{"formula": "TlTiVO₅", "sg": "Pnma", "xc": "r²SCAN+U", "density [g/cm³]": 5.94, "E_hull (compound itself excluded from the hull) [meV per atom]": 34}
{"formula": "Ti₂Co₄BeSi", "sg": "I4₁/amd", "xc": "r2SCAN", "density [g/cm³]": 6.79, "E_hull (compound itself excluded from the hull) [meV per atom]": -3, "cohesive energy per atom [eV atom⁻¹]": 5.10, "DOS(E_F) [per eV per atom]": 0.25}
{"formula": "H₁₂B₃P₂N", "sg": "Amm2", "xc": "r²SCAN+rVV10", "density [g/cm³]": 1.26, "E_hull (compound itself excluded from the hull) [meV per atom]": 35, "cohesive energy per atom [eV atom⁻¹]": 3.50}
{"formula": "ZrNbN", "sg": "P4/nmm", "xc": "r2SCAN", "density [g/cm³]": 7.58, "E_hull (compound itself excluded from the hull) [meV per atom]": 42, "cohesive energy per atom [eV atom⁻¹]": 6.90, "DOS(E_F) [per eV per atom]": 0.46}
{"formula": "Ta3Fe3O", "sg": "Fd-3m", "xc": "r2SCAN", "density [g/cm³]": 13.09, "E_hull (compound itself excluded from the hull) [meV per atom]": 100, "cohesive energy per atom [eV atom⁻¹]": 6.38, "DOS(E_F) [per eV per atom]": 0.68}
{"formula": "Be4TeS3", "sg": "I-42m", "xc": "r²SCAN+rVV10", "density [g/cm³]": 3.34, "E_hull (compound itself excluded from the hull) [meV per atom]": 72, "cohesive energy per atom [eV atom⁻¹]": 4.38}
{"formula": "Ba₇Pt₂Bi₂", "sg": "Imm2", "xc": "r²SCAN+rVV10", "density [g/cm³]": 6.66, "E_hull (compound itself excluded from the hull) [meV per atom]": 157, "cohesive energy per atom [eV atom⁻¹]": 3.75, "DOS(E_F) [per eV per atom]": 0.60}
{"formula": "silver(I,III) oxide", "sg": "Pm-3n", "xc": "r2SCAN", "density [g/cm³]": 7.91, "E_hull (compound itself excluded from the hull) [meV per atom]": 37, "cohesive energy per atom [eV atom⁻¹]": 2.97, "DOS(E_F) [per eV per atom]": 0.66, "experiment": "AgO (P21/c): density = 7.44 g/cm³ (293 K)"}
{"formula": "ordered Sn₀.₅Ge₀.₅Te", "sg": "R3m", "xc": "r2SCAN", "density [g/cm³]": 5.62, "E_hull (compound itself excluded from the hull) [meV per atom]": 11, "cohesive energy per atom [eV atom⁻¹]": 3.06}
{"formula": "Cu₇Ni₂Te₁₂", "sg": "P-31m", "xc": "r²SCAN+rVV10", "density [g/cm³]": 7.12, "E_hull (compound itself excluded from the hull) [meV per atom]": 31, "cohesive energy per atom [eV atom⁻¹]": 3.36, "DOS(E_F) [per eV per atom]": 0.58}
{"formula": "Ra₂HgSn", "sg": "Amm2", "xc": "r2SCAN", "density [g/cm³]": 7.53, "E_hull (compound itself excluded from the hull) [meV per atom]": 69, "cohesive energy per atom [eV atom⁻¹]": 2.23, "DOS(E_F) [per eV per atom]": 0.65}
{"formula": "Er2VO5", "sg": "Pnma", "xc": "r²SCAN+U", "density [g/cm³]": 7.53, "E_hull (compound itself excluded from the hull) [meV per atom]": -4}